{"compound": "4H-silicon carbide", "system": "sodium substitutional on silicon (NaSi), polytype 4H, cubic (k) Si site, charge state -3, direction-averaged, carrier scattering of phonons omitted", "method": "PBEsol (partly with r²SCAN force constants) + T-matrix and Boltzmann transport", "remark": "the same calculation in r2SCAN missed its lab check on dopants that give free carriers; the defect's scattering is probably a little low; from a small supercell, whose images affect the defect strongly", "300 K lattice thermal conductivity at a defect density of 1E17 cm-3 [W/m-K]": 424, "lattice thermal conductivity at room temperature for a defect concentration of 1 × 10¹⁸ cm⁻³ [W/m-K]": 415, "phonon contribution to the thermal conductivity at room temperature with 1 × 10¹⁹ defects per cm³ [W/m-K]": 355, "lattice thermal conductivity κL (300 K, 1e20 defects/cm³) [W/m-K]": 211, "phonon thermal conductivity at room temperature and a defect density of 1 × 10²¹ cm⁻³ [W/m-K]": 90.7}